Computed values

1. pristine Mo(110) slab, gain peak (mostly the C-C stretch of CH bonded to two C and Ru) in the infrared difference spectrum (after less before, reacting groups only, field normal to the surface, 20 cm-1 line width) of the step RuCp2 → Ru(C5H5)* + C5H5*, 1.1 nm² supercell: r2SCAN+rVV10 (remark: not checked against measurements; the product may have lower forms) infrared intensity gained (per cell, as that of one line of the same height) 2.3 km/mol
2. bare Cu(110), gain peak (mostly the antisymmetric C-H stretch of CH3 bonded to Si; the higher in wavenumber of 2 such) in the infrared difference spectrum (after less before, reacting groups only, field normal to the surface, 20 cm-1 line width) of the step SiMe3(NMe2) → SiMe3* + NMe2*, 1.1 nm² cell: r2SCAN+rVV10 (remark: not checked against measurements; the product may have lower forms) infrared intensity gained (per cell, as that of one line of the same height) 3.1 km/mol